Computed values

crystal; symmetry; system; method; remark; result
Sr2ZrPbO6; P4/mmm; -; rSCAN; doubtful; directional harmonic mean hole mass ⟨1/m_h*⟩⁻¹ 1.276 mₑ
TaNb3C4; Pmmm; +3% strain applied along the [001] axis; r²SCAN; -; volume per atom 11.4 Å³ per atom